* amorphous SiO2 slab with 4.1 Si-bound CH3 groups per nm² of surface, etch step (*O)3Si(CH3) + H2O(g) → (*O)3Si(OH) + CH4(g) (H2O replacing CH3), Si site with initial Si-O bond lengths of 1.61, 1.64 and 1.66 Å and Si-C of 1.84 Å, cleavage of the 1.84 Å bond, 1.45 nm² surface cell: rev-vdW-DF2//r2SCAN+rVV10 (remark: not checked against measurements; may include the release of crowding strain; one patch of a glass that a learned potential made; one site of one small amorphous model) E_rxn (non-interacting products minus non-interacting reactants) -1.13 eV, reaction energy from separated reactants to adsorbed products -1.25 eV, E_des of the gaseous product 0.11 eV
* bare Ru(0001) surface, reaction C4H9S* → C4H8 + SH* at a full inhibitor layer of butanethiol (bound by BuSH → C4H9S* + ½ H2; 5.7 per nm²), slab cell with a surface area of 1.57 nm²: r2SCAN+rVV10 (remark: this method missed its lab check on layers' densities and losses; the product isn't quite the equation's) reaction energy to the adsorbed products 0.79 eV, reaction energy including product desorption 1.17 eV